First-principles data

[PBEsol] PbTi2SnO6 (space group P4/mmm), at 6 GPa: theoretical minimum direct band gap = 1.223 eV
[MACE-MPA-0 (machine-learned potential)] BiAuOSe (space group R3m, rhombohedral): lowest zone-center optical phonon frequency (negative if imaginary) = 23.40 cm-1
[PET-OMAD-S (machine-learned potential)] ordered Mg0.5Zn0.5WO3 (space group R3, rhombohedral): lowest zone-center optical phonon frequency (negative if imaginary) = -151.5 cm-1
[PET-OMat-S (machine-learned potential)] W2TaSi6 (space group C2/m): incompressibility = 202 GPa
[r2SCAN] hcp gold (space group P6_3/mmc, hexagonal) (remark: without LO-TO splitting): highest-frequency Γ mode without LO–TO splitting = 139 cm-1
[GFN1-xTB (tight binding)] ordered In0.5Ga1.5O3 (space group R-3, rhombohedral), ordered R-3 structure with 50% unlike-atom pairs: energy relative to the R3 ordering = 6.598 meV atom⁻¹
[PBEsol] barium titanium tin oxide Ba2TiSnO6 (space group P4/mmm, tetragonal): V/N = 13 Å3/atom
[optB88-vdW] AlTi6SiC4 (space group P-6m2, hexagonal), (0001) biaxial strain, ε = +3%: V/N = 13 Å3/atom
[HSE06@PBE] GaBNP (space group P-6m2, hexagonal), uniaxial [11-20] strain of +2.4%: theoretical E_g = 0.6 eV
[PBEsol] CrCl3 (chromium trichloride), two-dimensional structure, -1.5% equibiaxial in-plane strain: lowest zone-center optical phonon frequency (negative if imaginary) = 109.0 cm-1
[GFN1-xTB (tight binding)] V4CN3 (space group Pm-3m, cubic), uniaxial [001] strain of -2.4%: elastic strain energy = 3.517 meV atom⁻¹, uniaxial stress (tension positive) = -6.874 GPa
[LDA] cobalt ruthenium silicide Co2RuSi (space group Fm-3m, cubic) (remark: without LO-TO splitting): highest-frequency Γ mode without LO–TO splitting = 268 cm-1